At the PBEsol level, the neutral point defect B_P (site 4 of 4) in B3P2Sb [P3m1] (48-atom cell) (remark: doubtful: the moment doesn't fit the electron count, so bands are partly filled on this k-mesh) shows a total spin magnetic moment of the cell of 0.639 μB and a maximum spin magnetic moment on a single atom of 0.074 μB.

At the LDA level, the point defect Cl_Te (5-fold site) in Sc3Te4 [Cmmm] (1 in 16) shows an electronic density of states near the Fermi level (within about 0.4 eV) of 0.464 states/eV per atom.

According to BEEF-vdW, a sheet of Hf3VS4Se4 [Pm] (1 layer) has a magnetization M of 0.09 μB/atom.

According to HSE06, B substituting for C in MgCN2 [I-42d] (1 in 8) has a substitution energy of 1.18 eV.